Computed values

According to vdW-DF-cx, hexagonal MoN (P63/mmc) has a density of states within about 0.4 eV of the Fermi energy of 0.443 states/eV per atom.
According to LDA, Sn substituting for Si (site 3 of 3) in Ge3Si3C4 (C2) (1 in 15) has a density of states within about 0.4 eV of the Fermi energy of 0.132 states/eV per atom.